Task: estimate the RPBE//r2SCAN+rVV10 result for the reaction Al* + NH3(g) → Al(NH3)* at a top Al atom (originally bonded to 5 F) on α-AlF₃(01-12) at its fivefold-coordinated site (1.92 nm² slab cell) (remark: not checked against measurements).
Answer: ΔE_rxn for the ligand-uptake step -1.69 eV

Task: estimate the ωB97M-V//r2SCAN+rVV10 result for the reaction Sc* + F* + Hacac(g) → Sc(acac)* + HF(g) at a top Sc atom (originally bonded to 5 F) on ScF3(100) at its fivefold site (1.62 nm² cell) (remark: not checked against measurements).
Answer: ΔE_rxn for the ligand-uptake step -0.99 eV

Task: estimate the rev-vdW-DF2//r2SCAN+rVV10 result for the reaction Ru* + Hhfac(g) → Ru(hfac)* + 0.5 H2(g) at the added Ru atom (originally bonded to 3 Ru) on Ru(0001) with an adatom (1.57 nm² cell) (remark: not checked against measurements; its electronic state is in doubt).
Answer: ΔE_rxn for the ligand-uptake step -1.68 eV

Q: What does HSE06-D3(BJ)//r2SCAN+rVV10 give for the reaction Al* + F* + HNMe2(g) → Al(NMe2)* + HF(g) at a top Al atom (originally bonded to 3 F and 3 O) on fluorinated α-Al₂O₃(0001), θ(F) = 10.2 nm⁻² (rebuilt surface geometry, in-plane cell area 1.37 nm²) (remark: not checked against measurements; the starting site has a lower form; the surface has many rebuilt forms, and lower ones may exist)?
A: The ΔE_rxn for the ligand-uptake step is -0.08 eV.

Q: What does ωB97M-V//r2SCAN+rVV10 give for the reaction Hf* + NH3(g) → Hf(NH3)* at a top Hf atom (originally bonded to 4 O and 3 Cl) on m-HfO₂(-111) chlorinated to 9.2 Cl per nm² (1.31 nm² slab cell) (remark: not checked against measurements; includes the strain of a crowded layer; may include a rearrangement of the surface)?
A: The ΔE_rxn for the ligand-uptake step is -1.40 eV.

Q: What does rev-vdW-DF2//r2SCAN+rVV10 give for the reaction Ga* + CF3COOH(g) → Ga(CF3COO)* + H* (on O) at a top Ga atom (originally bonded to 3 O) on clean (010)-oriented β-Ga₂O₃ slab (1.37 nm² slab cell) (remark: not checked against measurements; the surface is metastable, as it has a lower form)?
A: The ΔE_rxn for the ligand-uptake step is -3.01 eV.

Q: What does ωB97M-V//r2SCAN+rVV10 give for the reaction Hf(CF3COO)3* + CF3COOH(g) → Hf(CF3COO)4* + H* (on O) at a top Hf atom (originally bonded to 6 O) on unmodified (-111) face of monoclinic-phase HfO₂ (1.31 nm² slab cell) (remark: not checked against measurements; a state may be metastable)?
A: The ΔE_rxn for the ligand-uptake step is -1.16 eV.

Q: What does RPBE//r2SCAN+rVV10 give for the reaction NiI* + Cl* + HI(g) → NiI2* + HCl(g) at a top Ni atom (originally bonded to 5 Cl) on NiCl2(10-14) (1.44 nm² cell) (remark: not checked against measurements)?
A: The ΔE_rxn for the ligand-uptake step is -0.06 eV.

Q: What does r2SCAN+rVV10 give for the reaction Cu* + Htfac(g) → Cu(tfac)* + 0.5 H2(g) (tfac = trifluoroacetylacetonate) at the added Cu atom (originally bonded to 3 Cu) on Cu(111) with an adatom (1.37 nm² cell) (remark: not checked against measurements)?
A: The ΔE_rxn for the ligand-uptake step is -1.23 eV.

Task: estimate the ωB97M-V//r2SCAN+rVV10 result for the reaction SnCl2* + F* + SiCl4(g) → SnCl3* + SiFCl3(g) at a top Sn atom (originally bonded to 5 O and 1 F) on fluorinated rutile SnO₂(110) slab with 9.3 surface F per nm² (1.29 nm² slab cell) (remark: not checked against measurements; a state may be metastable; sensitive to the slab's thickness).
Answer: ΔE_rxn for the ligand-uptake step -0.61 eV

Task: estimate the ωB97M-V//r2SCAN+rVV10 result for the reaction Si* + F* + HI(g) → SiI* + HF(g) at a top Si atom (originally bonded to 3 O and 1 F) on α-cristobalite SiO2(101) with 4.9 F per nm² (1.63 nm² cell) (remark: not checked against measurements).
Answer: ΔE_rxn for the ligand-uptake step 0.71 eV

Q: What does HSE06-D3(BJ)//r2SCAN+rVV10 give for the reaction Zn* + en(g) → Zn(en)* (en = ethylenediamine) at a top Zn atom (originally bonded to 4 Cl) on (100)-oriented δ-ZnCl₂ surface (1.82 nm² slab cell) (remark: not checked against measurements)?
A: The ΔE_rxn for the ligand-uptake step is -1.31 eV.